Calculated properties

[DFT (r2SCAN)] Rh3Cu (R-3m), (10-10) surface, 7.7 Å film: E_vac − EF = 4.8 eV
[BEEF-vdW] Sn2 V1 (I4/mcm), (101)-oriented surface, 10.3 Å thick layer: E_vac − EF = 4.5 eV
[DFT-PBEsol] Ni2CuIn (I4/mmm), (100) surface, 5.8 Å film: E_vac − EF = 4.5 eV
[DFT (r2SCAN)] Ir3 W1, (100) film, thickness ≈ 9 Å, indexed as {0001} in the underlying hexagonal cell: E_vac − EF = 5.4 eV
[DFT (r2SCAN)] Ga5 Ir6 Ni1 (Immm), (001)-oriented surface, 19.1 Å thick layer (remark: doubtful): E_vac − EF = 5.1 eV
[optB88-vdW] Pd5BiSe2, Sb substituting for Bi in a sheet, 1 in 4: E_vac − EF = 4.8 eV
[SCAN+rVV10] S1 Sb2 Se1 Te1, substitutional Ge on the Sb site (site 4 of 6) in a sheet, 1 of 18 replaced (remark: doubtful: the cells may differ in a second way, such as a distortion that only some of them made, so their differences needn't come from the stated change): E_vac − EF = 5.7 eV
[hybrid DFT (HSE06)] Ir3 Si1 (I4/mcm), (101)-oriented surface, 8.7 Å thick layer: E_vac − EF = 5.1 eV
[optPBE-vdW] Co1 Ge1 Zr1 (Pnma), (010)-oriented surface, 9.7 Å thick layer: E_vac − EF = 4.4 eV
[DFT-PBEsol] Al1 Ti2 (P-62m), (10-10)-oriented surface, 8.7 Å thick layer: E_vac − EF = 3.5 eV
[DFT (r2SCAN)] Ag1 Sc1 Zn2 (Fm-3m), (110)-oriented surface, 4.5 Å thick layer: E_vac − EF = 4.1 eV
[hybrid DFT (HSE06)] Ir8 Ru1, (110) film, around 12 Å thick, {100} surface in the parent cubic setting, substitutional Au on the outermost Ir sites: E_vac − EF = 5.0 eV
[DFT (r2SCAN)] Pt3 U1 (P63/mmc), (0001)-oriented surface, 9.9 Å thick layer (remark: doubtful): E_vac − EF = 4.5 eV
[hybrid DFT (HSE06)] Hf2NbC3 (I4/mmm), (001) surface, 6.8 Å film (remark: doubtful): E_vac − EF = 3.5 eV
[HISS] Ca1 Ru1 Sn1 (P4/nmm), (100)-oriented surface, 13.5 Å thick layer: E_vac − EF = 3.7 eV
[WC] ordered In0.5Ga0.5S (C2/c), (100)-oriented surface, 11.7 Å thick layer: E_vac − EF = 5.1 eV
[DFT (r2SCAN)] Cr4 Fe1 Nb5 (P4/mmm), (110)-oriented surface, 6.5 Å thick layer: E_vac − EF = 4.5 eV
[MS-PBEl] Ag3 Pt2 (R-3m), (10-11)-oriented surface, 9.6 Å thick layer: E_vac − EF = 4.7 eV
[DFT-PBEsol] Sc1 Ti3 (Pmmn), (001)-oriented surface, 5.2 Å thick layer: E_vac − EF = 3.4 eV
[r2SCAN+D3(BJ)] Ag2 Al4 Cu1 (Imm2), (010)-oriented surface, 9.6 Å thick layer: E_vac − EF = 4.4 eV
[DFT (LDA)] Co1 Pt3, (111) film, ≈11 Å thick, Co → Ti substitution at the outermost Co sites: E_vac − EF = 5.4 eV
[DFT-PBEsol] Co1 Ge1 Mo1 (Pnma), (001)-oriented surface, 3.5 Å thick layer: E_vac − EF = 4.5 eV
[DFT-PBEsol] Al2 Au1 Ti3 (P4/mmm), (110)-oriented surface, 8.0 Å thick layer: E_vac − EF = 4.2 eV
[DFT (r2SCAN)] HfPdAgAl (F-43m), (110) surface, 13.6 Å film: E_vac − EF = 4.3 eV
[DFT (r2SCAN)] La1 O1 Se2 V1 (C2/m), (010)-oriented surface, 3.9 Å thick layer: E_vac − EF = 4.6 eV
[DFT (LDA)] Mo1 N4 Nb2 Zr1 (P3m1), (11-20)-oriented surface, 7.5 Å thick layer: E_vac − EF = 3.7 eV
[DFT-PBEsol] VWGeSi3 (P4mm), (110) surface, 6.8 Å film: E_vac − EF = 4.3 eV
[DFT-PBEsol] Mn1 Mo2 V6 (C2/m), (001)-oriented surface, 6.3 Å thick layer: E_vac − EF = 3.6 eV
[DFT (r2SCAN)] Ag1 Ni4 S8 (F-43m), (001)-oriented surface, 14.4 Å thick layer: E_vac − EF = 5.7 eV
[hybrid DFT (HSE06)] Co1 La1 Sb2 (P4/nmm), (101)-oriented surface, 4.0 Å thick layer (remark: doubtful): E_vac − EF = 4.3 eV
[DFT (r2SCAN)] C1 Ta2 (P-31m), (11-20)-oriented surface, 10.7 Å thick layer: E_vac − EF = 3.7 eV
[DFT-PBEsol] C2 In1 Si1 Ti4 (P-6m2), (11-20)-oriented surface, 6.1 Å thick layer: E_vac − EF = 3.3 eV